First-principles data

Br6 Pb1 Sn2 (space group R-3m) by r2SCAN+rVV10 -> mean Bader basin volume (Pb) 25.0 Å³, mean Bader basin volume (Sn) 23.9 Å³, mean Bader basin volume (Br) 38.8 Å³
Ca2 Ge1 Pt1 Si2 (space group Fmmm) by hybrid DFT (HSE06) -> theoretical band gap 0.00 eV